First-principles data

According to Stillinger-Weber (force field), a 2D sheet of Se5 Te3 W4 (remark: doubtful: the cell and its end members may not have kept one structure) has a mixing energy relative to isostructural WTe2 and WSe2 sheets of 25.92 meV/atom.